We ran r2SCAN meta-GGA on rhombohedral GdAlO3 (space group R-3c, no. 167) (remark: without LO-TO splitting) and found that its ω_max(Γ) is 775 cm-1. When Pt2Ag2Zn (space group I4/mmm) is calculated with vdW-DF3-opt1, the formation energy per atom is -0.2 eV per atom.